| Compound | Symmetry | Method | Calculated excess of the least direct gap over the band gap in TASK [eV] |
|---|---|---|---|
| ordered MgSn0.5Ge0.5N2 | #7 | TASK | 0.00 |
| Y3InO6 | #148 | TASK | 0.22 |
| SrMg2P2 | #164 | TASK | 0.81 |
| ZnBeSi2N4 | #82 | TASK | 0.19 |
| Ca2GeSe2S2 | #40 | TASK | 0.00 |
| ordered BeSnAs1.5P0.5 | #5 | TASK | 0.23 |
| ZrSn2O6 | #136 | TASK | 0.00 |
| SrO3 | #41 | TASK | 0.00 |
| InGa2N3 | #36 | TASK | 0.00 |
| ordered AgIn0.5Ga0.5O2 | #12 | TASK | 0.44 |
| CsMgScSe3 | #63 | TASK | 0.21 |
| CdTi2O5 | #63 | TASK | 0.11 |
| NbIBr2Cl | Immm | TASK | 0.00 |
| NaCdPO4 | Pnma | TASK | 0.00 |
| La3Sc2Ga3O12 garnet | - | TASK | 0.00 |
| Sr9Cu2Zn4O14 | #12 | TASK | 0.00 |
| RuSbS | P21/c | TASK | 0.31 |
| perovskite potassium tantalate | - | TASK | 0.64 |
| rhodium diarsenide | #14 | TASK | 0.13 |
| columbite calcium metaniobate | - | TASK | 0.09 |
| ordered Cd0.5Zn0.5Sb | #19 | TASK | 0.20 |
| arsenopyrite-type RhP2 | P21/c | TASK | 0.46 |
| chalcopyrite copper gallium telluride | - | TASK | 0.00 |
| K4SnSe4 | #62 | TASK | 0.00 |
| CsSb2S4 | #2 | TASK | 0.35 |
| SrCaMgP2 | #36 | TASK | 0.22 |
| perovskite strontium stannate | #62 | TASK | 0.04 |
| stannite-type CuZn2InS4 | - | TASK | 0.00 |
| Y2O2Te | I4/mmm | TASK | 1.48 |
| ordered MoSe0.5S1.5 | #11 | TASK | 0.63 |
| silicon disulfide | #137 | TASK | 0.42 |
| Ag2BeSnS4 | #82 | TASK | 0.00 |